Computed values

- orthorhombic CaRhGa4 (space group Pmma): DFT-r2SCAN DOS at EF 0.21 per eV per atom